compound	case	theory	mean distance from N to 4 Hf neighbours (for the defect's N) [Å]
m-hafnium oxide	nitrogen on the oxygen site, q = -1, 4-coordinate O site, point group C1	RPBE at r²SCAN's lattice	2.134